Computed values

When Pd6AuGa2 intermetallic (space group Fmmm, #69) is calculated with r²SCAN, the DOS at the Fermi level is 0.35 per eV per atom.
When Mg3PdZn2 (space group Cmmm) is calculated with r²SCAN, the DOS at the Fermi level is 0.28 per eV per atom.
We ran r²SCAN on La2In3Al2 intermetallic (space group C2/m, #12) and found that its DOS at the Fermi level is 0.38 per eV per atom.
When Dy3Pt2Ga9 intermetallic (space group Immm, #71) is calculated with r²SCAN, the DOS at the Fermi level is 0.27 per eV per atom.
When Sc2Co intermetallic (space group I4/mcm, #140) is calculated with r²SCAN, the DOS at the Fermi level is 0.97 per eV per atom.
We ran r²SCAN on PdAg4Au2 intermetallic (space group Cmmm, #65) and found that its DOS at the Fermi level is 0.27 per eV per atom.
We ran r²SCAN on Ti2Nb4Zn3C3 (titanium niobium zinc carbide) (space group C2/c, #15) and found that its DOS at the Fermi level is 0.56 per eV per atom.
We ran r2SCAN+rVV10 on RbAuScTe3 (rubidium gold scandium telluride) (space group P21/m, #11) and found that its DOS at the Fermi level is 0.29 per eV per atom.
When CaLa2Pt2 intermetallic (space group P4/mbm, #127) is calculated with r²SCAN, the DOS at the Fermi level is 0.77 per eV per atom.
We ran r²SCAN on luzonite (Cu3AsS4) and found that its DOS at the Fermi level is 0.033 per eV per atom.
When Ba5Sr (space group Cm) is calculated with r²SCAN, the DOS at the Fermi level is 0.38 per eV per atom.
We ran r²SCAN on Ca7Ge6 (calcium germanide) (space group Pnma, #62) and found that its DOS at the Fermi level is 0.42 per eV per atom.
We ran r²SCAN on Zr4AuGaN2 (zirconium gold gallium nitride) (space group P-6m2, #187) and found that its DOS at the Fermi level is 0.40 per eV per atom.
When La2GaBi4 intermetallic (space group P-4m2, #115) is calculated with r2SCAN+rVV10, the DOS at the Fermi level is 0.30 per eV per atom.
We ran r²SCAN on B8 aluminum arsenide and found that its DOS at the Fermi level is 0.14 per eV per atom.
When BaCaMgZn intermetallic (space group F-43m, #216) is calculated with r²SCAN, the DOS at the Fermi level is 0.80 per eV per atom.
We ran r²SCAN on VCo4Ni2 intermetallic (space group P1, #1) and found that its DOS at the Fermi level is 0.84 per eV per atom.
When La2IrGa7 intermetallic (space group P-4m2, #115) is calculated with r²SCAN, the DOS at the Fermi level is 0.37 per eV per atom.
We ran r²SCAN on Sc3CuGa2 (space group P4/mmm) and found that its DOS at the Fermi level is 0.52 per eV per atom.
When BaZr3Se6 (space group P21/m) is calculated with r2SCAN+rVV10, the DOS at the Fermi level is 0.30 per eV per atom.
When Ti2ZnB2 (titanium zinc boride) (space group Cmmm, #65) is calculated with r²SCAN, the DOS at the Fermi level is 0.28 per eV per atom.
When CoIn2Sn intermetallic (space group Cmcm, #63) is calculated with r²SCAN, the DOS at the Fermi level is 0.36 per eV per atom.
When V5Rh6Si (vanadium rhodium silicide) (space group Immm, #71) is calculated with r²SCAN, the DOS at the Fermi level is 0.36 per eV per atom.
We ran r2SCAN+rVV10 on La4RuBi2 (space group I4/mmm) and found that its DOS at the Fermi level is 0.71 per eV per atom.